Simulation summary

Compound  Case  Functional  Remark  Result
a 4-atom Ag cluster on monolayer MoS2  lowest form found, unreacted with the surface  r2SCAN+rVV10  this method missed its lab check; the program warned about an electronic state  energy to remove one atom from the cluster as an isolated adatom 1.28 eV
oxygen interstitial in a-InGaZnO4  at a site where it rests at charge 0 as a peroxide ion, with O bonded to Ga at 2.00 Å, Zn at 2.28 Å, and O bonded to Ga at 1.93 Å, Zn at 2.14 Å, In at 2.43 Å, Fermi level at the conduction band minimum, against ½O2  HSE  a learned potential made the glass; not checked against measurements, and a related check on crystals missed; one site in one model  defect formation energy E^f[X^q] for q = 0 0.80 eV